DFT results

In2GaSb3 [P21] by M06 (remark: doubtful: the run may have ended in a false, metastable or unconverged electronic or spin state) → calculated widest gap near the Fermi level 0.345 eV, calculated gap between filled and empty levels 0.345 eV
LaRuPd2Al4 [R-3m, rhombohedral], neutral aluminum-on-lanthanum antisite defect, 32-atom cell by PBEsol → density of states within about 0.4 eV of the Fermi level 0.440 states/eV per atom
Ba2Bi2O2Te3 [C2/m, monoclinic], (010) face, 8.7 Å film by optPBE-vdW → electron affinity 3.37 eV
BaScAuS3 [Cmcm, orthorhombic], (110) face, 11.3 Å film by HISS → ionization energy 5.90 eV
Ti6IrPd [Pm-3, cubic], copper dopant on an iridium site, 1 in 4 by HSE06 → density of states within about 0.4 eV of the Fermi level 0.900 states/eV per atom
LaCo [P21/m, monoclinic] by r²SCAN → volume 23.0 Å³/atom
W3GaAl3Ge2 [C2, monoclinic] by PET-OMat-S (machine-learned potential) → shear modulus (Hill average) 90.08 GPa, Young's modulus (Hill average) 228.4 GPa, Poisson's ratio (Hill average) 0.268, longitudinal speed of sound in a polycrystal 5.273 km/s, transverse speed of sound in a polycrystal 2.970 km/s, elastic Debye temperature 396.2 K
Li6AsSb [P-6m2], (11-20) surface, 9.0 Å film by mBEEF → ionization energy 4.26 eV
monoclinic calcium carbide-III, boron dopant on a carbon site (5-fold site), 1 in 16 by LDA (remark: doubtful: it includes the strain energy of another functional's geometry) → substitution energy 2.49 eV
Zr4NiCu [P4/mcc], (101) surface, 6.0 Å film by PBEsol → density of states within about 0.2 eV of the Fermi level 1.312 states/eV per atom
Au5Ag5Al2 [C2/m, monoclinic] by HSE06 → density of states within about 0.4 eV of the Fermi level 0.251 states/eV per atom
Y3Ru2In [P4/mmm, tetragonal], (101) face, 9.8 Å film by HSE06 → work function 3.57 eV